Computed values

Crystal, Symmetry, System, Method, Remark, Result
4H-SiC, P63mc, "interstitial Ti, 4H polytype, charge 0, spin 1, about Cs symmetry, nucleus: Si with 4 C at 1.86 to 1.98 Å and 1 Ti at 2.45 Å, 2.45 Å from the atom with the most spin, mean of 2 alike", PBEsol on HSE06 geometries, the ground state is unsure; the isotropic part lacks core polarization, isotropic hyperfine constant a(²⁹Si) 4.58 MHz; anisotropic HF interaction constant b for ²⁹Si (defined by A∥ = a + 2b) 0.76 MHz
(-111) facet of monoclinic HfO2 hydroxylated to 2.3 terminal and 2.3 bridging OH sites per nm², -, "band of the Hf-O stretch of OH bonded to Hf and Zn (mixed with the skeletal bend at Zn bonded to C and two O; one mode per cell) at the reacting site after the step O-H* + ZnEt2 → O-ZnEt* + C2H6, A_cell = 1.3 nm²", rev-vdW-DF2, the product may have lower forms, d_avg of the bonds involved in the stretching mode 2.097 Å
"Si0.5Ge0.5(100)-(2×1), with one H on each dimer atom", -, "band of the Si-H stretch of SiH bonded to three Ge (mixed with the Si-H stretch of SiH bonded to two Ge and Si; one mode per cell) at the reacting site before the step Si-H* + Hf(NMe2)4 → Si-Hf(NMe2)3* + HNMe2, 1.2 nm² cell", r2SCAN+rVV10, one random arrangement of the alloy, harmonic normal-mode frequency 2159 cm-1; anharmonicity-corrected wavenumber (Morse model) 2078 cm-1; ν̃_harm with H replaced by ²H 1553 cm-1
Ba4Bi3, "I-43d, no. 220", crystal structure from r2SCAN, r2SCAN + Boltzmann transport with a constant mean free path, "this method missed its lab check; without dispersion, so weakly bound layers or chains may lie too far apart", ordinary Hall coefficient for ω_cτ ≪ 1 at 295 K (R_H < 0 for electrons) 14.7 ×10⁻¹⁰ m³/C
gas-phase ion-pair formation e⁻ + SiMe2(NHMe) → SiMe(NHMe)⁺ + CH3⁻ + e⁻, -, -, PBE0-D3(BJ)//ωB97X-D3(BJ), not checked against measurements, "E_th (thermochemical, 0 K) 9.80 eV"
amorphous indium zinc oxide with an atomic In:Zn ratio of 1:1, -, "Zn atom (bonded to 4 O at 1.91 to 2.03 Å), melt-quench model no. 2, without defects", r2SCAN with semicore states, such values missed their lab check; a learned potential made the glass, ⁶⁷Zn quadrupolar coupling constant C_Q -14.1 MHz
(101) surface of α-cristobalite SiO2 with 4.9 Q³ silanols/nm², -, "band of the Hf-Cl stretch of Cl bonded to Hf (one mode per cell) at the reacting site after the step O-HfCl3* + NH3 → O-HfCl2(NH2)* + HCl (earlier: HfCl4 binds at O-H and loses Cl as HCl), A_cell = 1.6 nm²", r2SCAN+rVV10, "such values missed their lab check in r2SCAN+rVV10; the product may have lower forms; less sure, as it couples to atoms that were held", harmonic normal-mode frequency 371 cm-1; ν̃_harm with H replaced by ²H 370 cm-1
adsorbate-free Si(100) with buckled Si-Si dimers in a p(2×2) arrangement, -, "surface Si atom (bonded to 3 Si, and to N of the adsorbate; 0.3 Å below the adsorbate-free surface's top heavy atom; one of 2 alike) beside intact adsorbed Al(NMe2)3, areal coverage of 0.85 per square nanometer", HSE06 ΔSCF on r2SCAN+rVV10 geometries, "its lab check passed, but had no case like this", BE(Si 2p3/2) relative to E_vac of the surface prior to adsorption (single-line experimental calibration) 104.90 eV; Si 2p3/2 core-level shift with respect to the substrate line 0.61 eV
amorphous InGaZnO4 of low density (4.75 g/cm³), -, metal atom (of those within 4 Å) whose 1s level changes most at an O vacancy (charge +2), LAK ΔSCF on r2SCAN geometries, "not checked against measurements; a learned potential made the glass; without the cell's charged background, about 0.2 eV higher per unit of positive charge; some sites aren't minima in HSE06; some sites include a lasting rearrangement of the glass", "average In 3d chemical shift at 12 indium sites from the mean indium binding energy in the defect-free film 0.65 eV; minimum In 3d core-level binding-energy shift over 12 In sites (relative to the In mean in the defect-free film) 0.02 eV; maximum ΔE_B(In 3d) over 12 In-occupied sites, referenced to the mean for In in the defect-free film 1.13 eV; avg. ΔBE(In 3d) (9 sites bonded to 4 O, vs. mean In BE of the defect-free film) 0.63 eV; avg. ΔBE(In 3d) (3 sites bonded to 5 O, vs. mean In BE of the defect-free film) 0.71 eV"
"lone zinc adatom on suspended monolayer 1H-MoSe2 with one Mo and three of its coordinating Se atoms missing, cut from the upper surface", -, -, r2SCAN+rVV10, not checked against measurements; leaving the opening costs more, "permeation barrier through the sheet from the upper side, relative to the adsorption site where the atom lands 0.19 eV; penetration barrier from below, relative to the landing site 0.07 eV"
zinc blende GaN with Ge on 18.8% of the cation sites and compensating vacancies on 6.25% of the cation sites, -, "stress-free, one quasi-random Ga36Ge9N48 cell", r2SCAN+rVV10, -, cell volume divided by the number of cation sites 22.40 Å^3
substitution of C2H3N for H2O in aqueous [Co(H2O)6]²⁺ to form [Co(C2H3N)(H2O)5]²⁺, -, "ligand, in any protonation state: acetonitrile", LC-ωPBE-D3(BJ)/SMD//B3LYP-D4 with no outer waters, the same calculation in ωB97M-V/SMD missed its lab check; the method's mean absolute error on like measurements is 8.8 log units, log stability constant (log₁₀ K) at 25 °C 0.5